Simulation summary

ScTiIn in Cmcm by r²SCAN => G 42.0 GPa, Young's modulus of elasticity 107 GPa, Poisson's ratio ν 0.28, density ρ 5.50 g/cm3, B 80.5 GPa, universal anisotropy index A^U 0.77
C14H10BrNS in No. 2 by r2SCAN+rVV10 => G 4.9 GPa, Young's modulus of elasticity 13.0 GPa, Poisson's ratio ν 0.32, density ρ 1.74 g/cm3, B 12.0 GPa, universal anisotropy index A^U 2.5
Ti3Mo2Co in No. 123 by r²SCAN => G 35.9 GPa, Young's modulus of elasticity 101 GPa, Poisson's ratio ν 0.40, density ρ 7.31 g/cm3, B 171 GPa, universal anisotropy index A^U 0.85
Tb2Rh3Sn5 in Cmc21 by r²SCAN => G 45.5 GPa, Young's modulus of elasticity 120 GPa, Poisson's ratio ν 0.32, density ρ 9.64 g/cm3, B 110 GPa, universal anisotropy index A^U 0.15
ordered Pd3In0.5Ga0.5 in No. 123 by r²SCAN => G 36.3 GPa, Young's modulus of elasticity 102 GPa, Poisson's ratio ν 0.40, density ρ 11.1 g/cm3, B 168 GPa, universal anisotropy index A^U 4.1
Cs2Mo3O9(TeO3) in No. 173 by r²SCAN => G 23.2 GPa, Young's modulus of elasticity 59.9 GPa, Poisson's ratio ν 0.29, density ρ 4.94 g/cm3, B 42.6 GPa, universal anisotropy index A^U 1.0
Zr4Al11Si in No. 47 by r²SCAN => G 87.0 GPa, Young's modulus of elasticity 207 GPa, Poisson's ratio ν 0.19, density ρ 4.21 g/cm3, B 112 GPa, universal anisotropy index A^U 0.07
CaLaNi2 in No. 160 by r2SCAN+rVV10 => G 14.6 GPa, Young's modulus of elasticity 38.9 GPa, Poisson's ratio ν 0.33, density ρ 4.83 g/cm3, B 36.0 GPa, universal anisotropy index A^U 1.9
Fe3Al2Ge in No. 194 by r²SCAN => G 75.3 GPa, Young's modulus of elasticity 192 GPa, Poisson's ratio ν 0.28, density ρ 6.22 g/cm3, B 143 GPa, universal anisotropy index A^U 0.45
Ba2Zn3F10 in No. 12 by r²SCAN => G 30.3 GPa, Young's modulus of elasticity 80.2 GPa, Poisson's ratio ν 0.33, density ρ 5.37 g/cm3, B 75.4 GPa, universal anisotropy index A^U 0.33
RbCu2VS4 in No. 40 by r²SCAN => G 12.8 GPa, Young's modulus of elasticity 32.9 GPa, Poisson's ratio ν 0.28, density ρ 3.54 g/cm3, B 23.5 GPa, universal anisotropy index A^U 2.0
In2Te2S in No. 44 by r2SCAN+rVV10 => G 14.1 GPa, Young's modulus of elasticity 35.5 GPa, Poisson's ratio ν 0.26, density ρ 5.25 g/cm3, B 23.1 GPa, universal anisotropy index A^U 1.8